Calculated properties

With PBE, we obtain for a (0 0 1)-oriented Ni surface (5.2 Å film) (remark: doubtful: it includes the strain energy of another functional's geometry) a specific surface energy of 2.2 J/m^2. When Ni (Fm-3m) is measured, the mean surface energy is 1.94 J/m² (at melting point, in vacuum, zero creep). With PBE, we obtain for the (1 0 0) facet of Cu-Sn compound Cu$_3$Sn [Pmmn] (8.7 Å film) a specific surface energy of 0.9 J/m^2.